Within SevenNet-l3i5 (machine-learned potential), cubic Co [No. 225] is found to have an isotropic aggregate VP of 4.529 km s⁻¹, a shear sound speed (polycrystalline) of 2.654 km s⁻¹ and a ΘD (elastic) of 394.6 K. Experimentally, it has a Debye temperature of 410 K (cubic). Experimentally, Co (fcc + hcp) has a longitudinal speed of sound of 5.749 km/s (polycrystal, cast, mixed 33% fcc and 67% hcp). Experimentally, Co (hcp, P63/mmc) has a transverse speed of sound of 3037 m/s (polycrystal).
cubic Rb2WI6 [No. 225] was studied in PET-OMat-S (machine-learned potential), where its isotropic aggregate VP equals 1.770 km s⁻¹, its shear sound speed (polycrystalline) equals 0.999 km s⁻¹ and its ΘD (elastic) equals 93.91 K.
Within DFT-r2SCAN, wurtzite GaAs [P63mc] is found to have an isotropic aggregate VP of 5.055 km s⁻¹, a shear sound speed (polycrystalline) of 2.988 km s⁻¹ and a ΘD (elastic) of 347.8 K. As measured, GaAs (F-43m) has a longitudinal speed of sound of 5.24 km/s and a transverse speed of sound of 3.35 km/s (single crystal, 300 K, piezoelectrically active shear mode). As measured, GaAs (zincblende, F-43m) has a Debye temperature of 344 K (300 K).
cubic Cs2TeI6 [No. 225] was studied in MACE-MPA-0+D3(BJ) (machine-learned potential), where its isotropic aggregate VP equals 2.111 km s⁻¹, its shear sound speed (polycrystalline) equals 1.132 km s⁻¹ and its ΘD (elastic) equals 105.6 K.
Within MACE-MPA-0 (machine-learned potential), cubic ZnCo2Se4 [No. 227] is found to have an isotropic aggregate VP of 4.719 km s⁻¹, a shear sound speed (polycrystalline) of 2.483 km s⁻¹ and a ΘD (elastic) of 309.3 K.
CrH2 [Fm-3m] was studied in DFT (LDA) (remark: not the ground state; doubtful), where its isotropic aggregate VP equals 8.179 km s⁻¹, its shear sound speed (polycrystalline) equals 4.434 km s⁻¹ and its ΘD (elastic) equals 840.9 K.
L12 NiPd3 was studied in EAM (force field), where its isotropic aggregate VP equals 4.760 km s⁻¹, its shear sound speed (polycrystalline) equals 2.179 km s⁻¹ and its ΘD (elastic) equals 303.3 K.
Within MACE-MPA-0 (machine-learned potential), L12 Fe3Ni [Pm-3m] is found to have an isotropic aggregate VP of 4.882 km s⁻¹, a shear sound speed (polycrystalline) of 2.391 km s⁻¹ and a ΘD (elastic) of 353.4 K.